- tetragonal HfSiS [P4/nmm, #129], lattice parameters set to HfSiSe values: PBE+D3(BJ) (remark: without LO-TO splitting) ω_max(Γ) 324 1/cm